At the the study of doping limits (r2SCAN, against HSE06's band edges) level, TaTlSe₃ (space group Pnma, no. 62) shows a n-type doping limit below the conduction-band bottom of -0.09 eV.